{"compound": "the gas-phase ion-pair formation e⁻ + Co(CO)2(NO)(NCMe) → Co(CO)(NO)(NCMe)⁻ (rearranged) + CO⁺ + e⁻", "system": "NCMe: acetonitrile", "method": "r2SCAN-D4//ωB97X-D3(BJ)", "remark": "not checked against measurements; the double hybrid and the other functionals disagree", "reaction threshold energy from thermochemistry at 0 K [eV]": 14.25}
{"compound": "amorphous phase of In-Ga-Zn-O with 1:1:2 cation stoichiometry", "system": "Zn atom (neighbours O at 1.92, 2.00 and 2.05 Å; H at 1.69 Å; nearest metal Zn at 3.03 Å; 1.69 Å from the defect) at an O vacancy holding one H (charge +1; as H on metal; the missing O was bonded to 1 Ga and 3 Zn; nearest metals Zn at 1.8 Å, Zn at 1.8 Å, Zn at 2.2 Å, Ga at 2.7 Å and Zn at 3.3 Å)", "method": "DFT (r2SCAN)", "remark": "such values missed their lab check; a learned potential made the glass; the sign means little, as η is near 1", "zinc-67 quadrupolar coupling C_Q [MHz]": 12.8, "EFG tensor asymmetry": 0.98}